Computed values

compound & space group & method & result \\
\hline
NaSbO2(OH)2 & C2/m & the RPA on parting layers (on PBEsol's orbitals, with r2SCAN+rVV10's spacing and relaxation) & exfoliation energy in the random phase approximation 36.1 meV/Å^2 \\
Ga$_{4}$Sn$_{3}$Ti$_{10}$ & #51 & r2SCAN meta-GGA & cell volume per atom 17.4 Å³/atom \\